Calculations on the (10-10) surface of Ti2GaN (space group P63/mmc) (5.2 Å film) with DFT-PBEsol yield an average DOS within approximately ±0.2 eV of the Fermi level of 0.738 states/eV per atom. Calculations on the tetragonal VHfTaC3(100) surface (space group I4mm) (9.4 Å film) with DFT-PBEsol yield an average DOS within approximately ±0.2 eV of the Fermi level of 0.395 states/eV per atom.